DFT results

WC gives Hf<sub>2</sub>CuRh [P4/mmm] a density of states N(E) averaged over approximately E<sub>F</sub> ± 0.2 eV of 0.981 states/eV per atom and an average electron speed at the Fermi level of 3.478 10⁵ m/s.

TM predicts that SrCa<sub>2</sub>Cu [P4mm] (on the lattice of SrCa2Au) has a density of states N(E) averaged over approximately E<sub>F</sub> ± 0.2 eV of 1.006 states/eV per atom and an average electron speed at the Fermi level of 3.292 10⁵ m/s.

vdW-DF-C09 gives SrTi<sub>2</sub>Pt<sub>2</sub> [I4/mmm] a density of states N(E) averaged over approximately E<sub>F</sub> ± 0.2 eV of 0.671 states/eV per atom.

WC predicts that TaNi<sub>6</sub>Sn [P4/mmm] (on the lattice of TaPt6Sn) has a density of states N(E) averaged over approximately E<sub>F</sub> ± 0.2 eV of 0.725 states/eV per atom.

WC gives RhPt<sub>2</sub>Sn [P4/mmm] (-2.4% uniaxial strain along [110]) a density of states N(E) averaged over approximately E<sub>F</sub> ± 0.2 eV of 0.656 states/eV per atom and an average electron speed at the Fermi level of 3.018 10⁵ m/s.

v2-sregTM predicts that NbBSe [R-3m] (-0.75% uniaxial strain along [1-100]) has a density of states N(E) averaged over approximately E<sub>F</sub> ± 0.2 eV of 0.230 states/eV per atom.

HSEsol gives half-Heusler DyPdBi (remark: not the ground state) a density of states N(E) averaged over approximately E<sub>F</sub> ± 0.2 eV of 2.285 states/eV per atom, a spin polarisation near the Fermi level of -98.79 % and a largest local spin magnetic moment μ<sub>spin</sub> of 4.970 Bohr magnetons.

HSE06 predicts that Nb<sub>4</sub>CSb<sub>2</sub>P [P-3m1] (on the lattice of Zr4CSb2P) has a density of states N(E) averaged over approximately E<sub>F</sub> ± 0.2 eV of 0.380 states/eV per atom.

HSE12s predicts that Y2Pt3Si [R-3m] (on the lattice of Y2Rh3Si) has a density of states N(E) averaged over approximately E<sub>F</sub> ± 0.2 eV of 0.344 states/eV per atom.

r²SCAN+SOC gives Ti2VMo2 [R-3m] a density of states N(E) averaged over approximately E<sub>F</sub> ± 0.2 eV of 1.229 states/eV per atom.

r²SCAN+SOC predicts that ZrPtGa [P6<sub>3</sub>/mmc] (+1.5% uniaxial strain along [11-20], other dimensions held) has a density of states N(E) averaged over approximately E<sub>F</sub> ± 0.2 eV of 0.556 states/eV per atom, an E(ε) − E(0) of 3.562 meV atom⁻¹ and an axial stress under uniaxial loading (tensile positive) of 4.330 GPa.

HSE06 gives Nb<sub>2</sub>V<sub>3</sub>Al [R-3m] a density of states N(E) averaged over approximately E<sub>F</sub> ± 0.2 eV of 0.742 states/eV per atom.

r²SCAN predicts that CaCo2BP [I4mm] has a density of states N(E) averaged over approximately E<sub>F</sub> ± 0.2 eV of 0.329 states/eV per atom, a direction-averaged Drude plasma frequency of 3.447 eV, an unscreened plasma energy in the basal plane of 3.176 eV, an intraband plasma frequency ω<sub>p</sub> (E ∥ c) of 3.933 eV, a directionally averaged resistivity–mean free path product of 18.90 10⁻¹⁶ Ω m² and an in-plane ρ<sub>0</sub> × λ (⊥ c) of 20.15 10⁻¹⁶ Ω m².

HSE03 gives ZrPtPdIn [F-43m] a density of states N(E) averaged over approximately E<sub>F</sub> ± 0.2 eV of 0.534 states/eV per atom, an average electron speed at the Fermi level of 5.063 10⁵ m/s, a G<sub>H</sub> of 37.59 GPa, an aggregate Young's modulus Y (VRH) of 104.7 GPa, an elastic stiffness constant C<sub>11</sub> of 185.0 GPa and an elastic stiffness constant C<sub>12</sub> of 151.7 GPa.

HSE06 predicts that Mo<sub>6</sub>PtAg [Pm-3] has a density of states N(E) averaged over approximately E<sub>F</sub> ± 0.2 eV of 0.519 states/eV per atom.

MS2 predicts that Ta<sub>2</sub>Si<sub>3</sub>C<sub>4</sub>Ge [I-4m2] (-1.5% biaxial strain in the (110) plane) has a density of states N(E) averaged over approximately E<sub>F</sub> ± 0.2 eV of 0.520 states/eV per atom.

PBEsol predicts that Ti<sub>4</sub>Co<sub>3</sub>Cu [Pmmm] (+3% shear strain between [100] and [010]) has a density of states N(E) averaged over approximately E<sub>F</sub> ± 0.2 eV of 1.081 states/eV per atom, a spin polarisation near the Fermi level of 6.61 %, a largest local spin magnetic moment μ<sub>spin</sub> of 0.352 Bohr magnetons, an E(ε) − E(0) of 2.480 meV atom⁻¹ and a shear component of the stress tensor of 2.022 GPa.

r²SCAN predicts that HfCu4Al3 [P4/mmm] (on the lattice of HfIr4Al3) has a density of states N(E) averaged over approximately E<sub>F</sub> ± 0.2 eV of 0.289 states/eV per atom.

MS0 predicts that Zn<sub>2</sub>Sc<sub>6</sub>O [Fm-3m] (on the lattice of Mg2Sc6O) has a density of states N(E) averaged over approximately E<sub>F</sub> ± 0.2 eV of 0.986 states/eV per atom.

GAM gives TaNb<sub>2</sub>W<sub>2</sub>Ti [Cmmm] a density of states N(E) averaged over approximately E<sub>F</sub> ± 0.2 eV of 1.191 states/eV per atom.

HSE06 gives Sc<sub>2</sub>Zr<sub>2</sub>Cu [I4/mmm] a density of states N(E) averaged over approximately E<sub>F</sub> ± 0.2 eV of 1.186 states/eV per atom.

rVV10 predicts that Hf<sub>3</sub>Se<sub>4</sub>Te<sub>2</sub> [P-3m1] has a density of states N(E) averaged over approximately E<sub>F</sub> ± 0.2 eV of 0.203 states/eV per atom, a G<sub>H</sub> of 20.49 GPa, an aggregate Young's modulus Y (VRH) of 50.76 GPa, an elastic stiffness constant C<sub>11</sub> of 91.56 GPa, an elastic stiffness constant C<sub>12</sub> of 19.04 GPa and an elastic stiffness constant C<sub>13</sub> of 12.75 GPa.

PBEsol gives HfCoNiSi3 [R3m] a density of states N(E) averaged over approximately E<sub>F</sub> ± 0.2 eV of 0.351 states/eV per atom, a G<sub>H</sub> of 63.39 GPa, an aggregate Young's modulus Y (VRH) of 169.1 GPa, an elastic stiffness constant C<sub>11</sub> of 270.9 GPa, an elastic stiffness constant C<sub>12</sub> of 111.3 GPa and an elastic stiffness constant C<sub>13</sub> of 124.2 GPa.

As measured, Pd (Fm-3m) has a plasma energy of 6.5 eV (crystalline, Drude range up to 0.16 eV, damping 0.16 eV, optical). SG4 predicts that Pd has a density of states N(E) averaged over approximately E<sub>F</sub> ± 0.2 eV of 2.204 states/eV per atom, an average electron speed at the Fermi level of 2.971 10⁵ m/s, a direction-averaged Drude plasma frequency of 7.456 eV and a directionally averaged resistivity–mean free path product of 4.078 10⁻¹⁶ Ω m².

SCAN gives CdLa<sub>3</sub>O [Pm-3m] (remark: doubtful) a density of states N(E) averaged over approximately E<sub>F</sub> ± 0.2 eV of 0.592 states/eV per atom.

HSE06 predicts that Ti3Au [Cmcm] (on the lattice of Ti3Rh) has a density of states N(E) averaged over approximately E<sub>F</sub> ± 0.2 eV of 0.544 states/eV per atom.

r²SCAN-L gives LaPdSi [P-6m2] (+2.4% uniaxial strain along [1-100], other dimensions held) a density of states N(E) averaged over approximately E<sub>F</sub> ± 0.2 eV of 0.802 states/eV per atom, an average electron speed at the Fermi level of 3.580 10⁵ m/s, an E(ε) − E(0) of 4.554 meV atom⁻¹ and an axial stress under uniaxial loading (tensile positive) of 3.272 GPa.

r²SCAN+SOC predicts that Rh<sub>2</sub>CuV [Fm-3m] (on the lattice of Rh2CuPb) (remark: doubtful: the average over energy may be far from the value at the Fermi level itself, and can even change the other way) has a density of states N(E) averaged over approximately E<sub>F</sub> ± 0.2 eV of 0.498 states/eV per atom.

OFR2 predicts that MoO<sub>2</sub>I<sub>2</sub> [C2/c] (at 6 GPa) has a density of states N(E) averaged over approximately E<sub>F</sub> ± 0.2 eV of 0.135 states/eV per atom.

LDA predicts that TaMo<sub>5</sub> [Cmmm] has a density of states N(E) averaged over approximately E<sub>F</sub> ± 0.2 eV of 0.515 states/eV per atom.

rVV10 gives AgYAl<sub>4</sub> [Immm] a density of states N(E) averaged over approximately E<sub>F</sub> ± 0.2 eV of 0.413 states/eV per atom.

r²SCAN gives Ti<sub>6</sub>Si<sub>2</sub>C [P-62m] a density of states N(E) averaged over approximately E<sub>F</sub> ± 0.2 eV of 0.362 states/eV per atom.